DFT results

InGaZnO4 [P2/m], Sn on In's site next to a vacancy of O, with its cations ordered, on the In site with 6 O neighbours at a mean 2.19 Å and the O site with 1 Ga + 3 In neighbours at a mean 2.15 Å, net spin 0 μB at charge +3 and 1 μB at charge +2, in a metastable form at charge +2 by HISS (remark: one charge is never the lowest (negative U); the pair isn't bound at some charges; one vibration describes it poorly; such values missed their lab check) → S (q = +3, from the q = +2 geometry) 58, accepting-mode phonon energy ħΩ for charge state +3, along the +3/+2 configuration coordinate 20 meV, accepting-mode phonon energy ħΩ for charge state +2, along the +3/+2 configuration coordinate 19 meV, emission FWHM at 0 K for hole capture in charge state +2 0.41 eV
IrF6* → IrF5* + F* on Ir(111) already carrying 3.9 × 10¹⁴ NH/cm², surface cell area 1.03 nm² by optB88-vdW//rev-vdW-DF2 (remark: the same calculation in rev-vdW-DF2 missed its lab check on clean surfaces' barriers; the layer has a lower arrangement that the search missed; the barrier may be far too high, as the path may not begin at the reactant's lowest pose; the search may have missed a lower arrangement of the layer) → activation energy from the adsorbed reactant 0.43 eV, E_TS − E(gas-phase reactant) -2.81 eV, transition-state energy relative to that on the clean surface, both referenced to the gas phase -0.47 eV